crystal, functional, "r‡(C–C), breaking bond [angstrom]", "ν_imag of the transition state (magnitude, slab frozen) [cm⁻¹]", "q_ads(TS), net Bader charge [e]", zero-point energy contribution to the forward activation barrier [eV]
splitting of CH3CCHCCH* into CH3CCHC* and CH* on the Ni2Al3(10-11) surface with aluminum as the outermost layer, rev-vdW-DF2, 2.30, 271, -4.02, -0.06